Zr3O (zirconium oxide) (R-3c), (10-10) surface, 8.1 Å thick film by optPBE-vdW → electronic density of states near the Fermi level (within about 0.2 eV) 0.813 states/eV per atom
La-Sc-Rh compound LaSc5Rh4 (P4/mmm) by PBEsol (remark: doubtful) → electronic density of states near the Fermi level (within about 0.2 eV) 0.618 states/eV per atom
YSc8 (I4/mmm), (110) surface, 6.9 Å film by HSE06 → electronic density of states near the Fermi level (within about 0.2 eV) 1.379 states/eV per atom
Dy-Ni-In compound DyNiIn2 (Cmcm) by r2SCAN → electronic density of states near the Fermi level (within about 0.2 eV) 1.011 states/eV per atom, near-E_F spin polarization -59.60 %, highest spin moment of any atom 4.696 μB
Ga-Sn-Bi compound Ga2Sn2Bi (I4/mmm), (101) surface, 11.2 Å thick film by TM → electronic density of states near the Fermi level (within about 0.2 eV) 0.452 states/eV per atom
Ti-Nb compound TiNb (P4/mmm), (110) surface, 12.1 Å thick film by vdW-DF-cx → electronic density of states near the Fermi level (within about 0.2 eV) 1.525 states/eV per atom
Sc-Pt-Ga-Al compound Sc2Pt2Ga3Al (Cm), (010) surface, 6.3 Å thick film by PBEsol → electronic density of states near the Fermi level (within about 0.2 eV) 0.722 states/eV per atom
Mg-Sc-Pd compound MgSc3Pd2, slab cut parallel to the (110) plane, thickness ~12 Å, Zn replacing the outermost Mg atoms by GAM → electronic density of states near the Fermi level (within about 0.2 eV) 1.007 states/eV per atom
Zr3Ru2Si4 (C2/m), (010) surface, 8.0 Å film by mBEEF → electronic density of states near the Fermi level (within about 0.2 eV) 0.638 states/eV per atom
Sc2S (scandium sulfide) (P4/nmm) by PBEsol → electronic density of states near the Fermi level (within about 0.2 eV) 0.853 states/eV per atom
Y8InSe4 (I4/m), (101) surface, 7.5 Å film by HISS → electronic density of states near the Fermi level (within about 0.2 eV) 0.512 states/eV per atom
GdHg (Pm-3m), (110) surface, 7.8 Å film by r2SCAN → electronic density of states near the Fermi level (within about 0.2 eV) 0.825 states/eV per atom, near-E_F spin polarization 24.38 %, highest spin moment of any atom 7.529 μB
Sr-Cu-Ga-Al compound SrCuGa2Al (I-4m2), (100) surface, 8.4 Å thick film by MS-B86bl → electronic density of states near the Fermi level (within about 0.2 eV) 0.500 states/eV per atom
W-Mo compound WMo9 (P4/mmm), (110) surface, 8.9 Å thick film by HSE12 (remark: doubtful) → electronic density of states near the Fermi level (within about 0.2 eV) 0.584 states/eV per atom
MoSi2-type Au2Al(100) surface, 6.7 Å thick film by HSE06 → electronic density of states near the Fermi level (within about 0.2 eV) 0.302 states/eV per atom
Co2Ni2Cu3 (R-3m), (0001) surface, 14.3 Å film by r2SCAN → electronic density of states near the Fermi level (within about 0.2 eV) 0.629 states/eV per atom, near-E_F spin polarization -53.60 %, highest spin moment of any atom 1.994 μB
Hf3TaNi2 (Fmm2), (110) surface, 8.8 Å film by HSE06 → electronic density of states near the Fermi level (within about 0.2 eV) 0.675 states/eV per atom
dititanium nitride(10-10) surface (P-31m), 11.8 Å thick film by HSE06 → electronic density of states near the Fermi level (within about 0.2 eV) 0.427 states/eV per atom
CaCu4Zn4 (I4/m) by WC → electronic density of states near the Fermi level (within about 0.2 eV) 0.370 states/eV per atom
Mg-Au-Bi compound Mg2Au3Bi (P4/mmm), (110) surface, 7.1 Å thick film by HSE12s (remark: doubtful) → electronic density of states near the Fermi level (within about 0.2 eV) 0.328 states/eV per atom
Ca6AuSb2 (calcium gold antimonide) (P-62m), (10-10) surface, 7.1 Å thick film by HSE06 → electronic density of states near the Fermi level (within about 0.2 eV) 0.516 states/eV per atom
Ir-Co-Ni compound IrCo2Ni (P-6m2) by PBEsol → electronic density of states near the Fermi level (within about 0.2 eV) 1.264 states/eV per atom, mean magnitude of the group velocity on the Fermi surface 2.619 10⁵ m/s, near-E_F spin polarization -23.77 %, Hill-averaged shear modulus G_H 125.8 GPa, aggregate Young's modulus Y (VRH) 324.3 GPa, elastic constant C11 458.1 GPa
Sc-Zr compound Sc3Zr (P4/mmm) by PBEsol → electronic density of states near the Fermi level (within about 0.2 eV) 1.509 states/eV per atom, mean magnitude of the group velocity on the Fermi surface 2.286 10⁵ m/s, Hill-averaged shear modulus G_H 30.84 GPa, aggregate Young's modulus Y (VRH) 79.61 GPa, elastic constant C11 116.0 GPa, elastic constant C12 22.31 GPa
Rh-Ni compound RhNi3 (Pmmn), (100) surface, 8.2 Å thick film by r²SCAN+rVV10 → electronic density of states near the Fermi level (within about 0.2 eV) 1.176 states/eV per atom, near-E_F spin polarization -75.16 %, highest spin moment of any atom 0.995 μB